Simulation summary

| compound | case | functional | remark | adsorption energy before reaction (negative if bound) [eV] | reaction energy (from the separated reactants to the separated products) [eV] | reaction energy (from the separated reactants to the adsorbed products, before desorption) [eV] | desorption energy of the gaseous product [eV] |
|---|---|---|---|---|---|---|---|
| amorphous SiO2 with 4.1 F per nm² | ligand transfer F* + CCl4 → Cl* + CFCl3, which hands Cl to a top Si atom (originally bonded to 3 O and 1 F), 1.45 nm² cell | RPBE//r2SCAN+rVV10 | not checked against measurements; one patch of a glass that a learned potential made; the surface is metastable, as it has a lower form | 0.39 | 0.30 | 1.79 | -1.48 |